{"compound": "Mg3K2H8", "space_group": "Cmmm", "method": "r2SCAN", "ρ [g/cm3]": 1.66, "energy above the convex hull of competing phases [meV per atom]": 25, "cohesive energy (E_coh) [eV atom⁻¹]": 2.28}
{"compound": "Al3Zr2", "space_group": "Fdd2", "method": "r2SCAN", "atomic volume [A^3/atom]": 18.6}
{"compound": "AlFe8Nb3", "space_group": "P3m1", "method": "r2SCAN", "remark": "the magnetic order is undecided", "largest atomic magnetic moment [μB]": 2.53, "saturation magnetic polarisation J_s [T]": 1.17, "magnitude of the spin polarization at the Fermi level [%]": 29, "energy by which FM order is favored over the best competing order [meV per magnetic atom]": 2}
{"compound": "GaNi3Mn", "space_group": "Immm", "system": "(100)-oriented surface", "method": "r2SCAN", "work function φ [eV]": 4.44}